Computed values

1. Nb12WAl3 (Pmmm): DFT (r2SCAN) width of the hyperbolic region 0.00 eV, average imaginary part of the interband relative permittivity (800–2500 nm) 66
2. MgZr2Zn (Cm): DFT (r2SCAN) width of the hyperbolic region 0.00 eV, average imaginary part of the interband relative permittivity (800–2500 nm) 40
3. LaRhPdSnAs (P4/nmm): DFT (r2SCAN) width of the hyperbolic region 0.00 eV, average imaginary part of the interband relative permittivity (800–2500 nm) 27
4. Ca2In (P63/mmc): DFT (r2SCAN) width of the hyperbolic region 0.00 eV, average imaginary part of the interband relative permittivity (800–2500 nm) 24
5. AlNi₃Y₃ (Cmcm): DFT (r2SCAN) width of the hyperbolic region 0.00 eV, average imaginary part of the interband relative permittivity (800–2500 nm) 43
6. Cu₃MgSc₄ (Pmmm): DFT (r2SCAN) width of the hyperbolic region 0.00 eV, average imaginary part of the interband relative permittivity (800–2500 nm) 27
7. Ag₂Mg₃La (P6/mmm): DFT (r2SCAN) width of the hyperbolic region 0.00 eV, average imaginary part of the interband relative permittivity (800–2500 nm) 49
8. Au₅Mg₆ (Immm): DFT (r2SCAN) width of the hyperbolic region 0.00 eV, average imaginary part of the interband relative permittivity (800–2500 nm) 55
9. SnInAgMg (Cm): DFT (r2SCAN) width of the hyperbolic region 0.00 eV, average imaginary part of the interband relative permittivity (800–2500 nm) 45
10. Ni₂Y₂La (C2/c): DFT (r2SCAN) width of the hyperbolic region 0.00 eV, average imaginary part of the interband relative permittivity (800–2500 nm) 37
11. BaSc4Zn5 (P4/mmm): DFT (r2SCAN) width of the hyperbolic region 0.00 eV, average imaginary part of the interband relative permittivity (800–2500 nm) 22
12. Mg8Zn2In (C2/m): DFT (r2SCAN) width of the hyperbolic region 0.00 eV, average imaginary part of the interband relative permittivity (800–2500 nm) 69
13. TbCuGe (P63mc): DFT (r2SCAN) width of the hyperbolic region 0.09 eV, average imaginary part of the interband relative permittivity (800–2500 nm) 24
14. SnZn₃Pt₄Sr₂ (P4̄m2): DFT (r2SCAN) width of the hyperbolic region 0.00 eV, average imaginary part of the interband relative permittivity (800–2500 nm) 42
15. Rh₉La₂Ca (R3̄m): DFT (r2SCAN) width of the hyperbolic region 0.00 eV, average imaginary part of the interband relative permittivity (800–2500 nm) 53
16. V5W4Zn (P4/mmm): DFT (r2SCAN) width of the hyperbolic region 0.00 eV, average imaginary part of the interband relative permittivity (800–2500 nm) 56
17. BiSnAg₆ (P6̄m2): DFT (r2SCAN) width of the hyperbolic region 0.00 eV, average imaginary part of the interband relative permittivity (800–2500 nm) 52
18. Pd₂Ni₄Sc₂B (P4/mmm): DFT (r2SCAN) width of the hyperbolic region 0.00 eV, average imaginary part of the interband relative permittivity (800–2500 nm) 33
19. Ca2Pd2In3 (C2/m): DFT (r2SCAN) width of the hyperbolic region 0.00 eV, average imaginary part of the interband relative permittivity (800–2500 nm) 38
20. CuZrHf₂ (P4/mmm): DFT (r2SCAN) width of the hyperbolic region 0.00 eV, average imaginary part of the interband relative permittivity (800–2500 nm) 49
21. In₂AgLa (Cmcm): DFT (r2SCAN) width of the hyperbolic region 0.00 eV, average imaginary part of the interband relative permittivity (800–2500 nm) 23
22. GaIn₂Au₂ (P2₁/m): DFT (r2SCAN) width of the hyperbolic region 0.00 eV, average imaginary part of the interband relative permittivity (800–2500 nm) 45
23. Ga₅In₇ (Pmm2): DFT (r2SCAN) width of the hyperbolic region 0.00 eV, average imaginary part of the interband relative permittivity (800–2500 nm) 65
24. SnZn₂Mg₈ (C2/m): DFT (r2SCAN) width of the hyperbolic region 0.00 eV, average imaginary part of the interband relative permittivity (800–2500 nm) 56
25. Pt₂PdB (Pnma): DFT (r2SCAN) width of the hyperbolic region 0.00 eV, average imaginary part of the interband relative permittivity (800–2500 nm) 47
26. Zn₃Ir₂NiLa₃ (P6̄2m): DFT (r2SCAN) width of the hyperbolic region 0.00 eV, average imaginary part of the interband relative permittivity (800–2500 nm) 41
27. Al₅Y (P6₃22): DFT (r2SCAN) width of the hyperbolic region 0.00 eV, average imaginary part of the interband relative permittivity (800–2500 nm) 84
28. Al₁₁CuY (C2/m): DFT (r2SCAN) width of the hyperbolic region 0.00 eV, average imaginary part of the interband relative permittivity (800–2500 nm) 97
29. PdIr₂Sc₃ (P4/mmm): DFT (r2SCAN) width of the hyperbolic region 0.00 eV, average imaginary part of the interband relative permittivity (800–2500 nm) 42
30. Al₃Cu₄MgLa₂ (P4̄m2): DFT (r2SCAN) width of the hyperbolic region 0.00 eV, average imaginary part of the interband relative permittivity (800–2500 nm) 41
31. IrTaTi₂ (P4₂/mmc): DFT (r2SCAN) width of the hyperbolic region 0.00 eV, average imaginary part of the interband relative permittivity (800–2500 nm) 47
32. Ni₆VGe (P4/mmm): DFT (r2SCAN) width of the hyperbolic region 0.00 eV, average imaginary part of the interband relative permittivity (800–2500 nm) 62